Calculated properties

4H-SiC, beryllium–fluorine defect pair (BeSi–FC), 4H polytype, charge -1, on the C site with 4 Si at 1.89 Å and the Si site with 4 C at 1.89 to 1.90 Å, atom: Be with 3 C at 1.81 to 1.86 Å and 1 F at 1.93 Å, part of the defect; HSE06 ΔSCF on r2SCAN geometries (remark: such values missed their lab check, which had only other elements); Be 1s core-level binding energy shift relative to substitutional Be on the Si site in charge state -2: 1.33 eV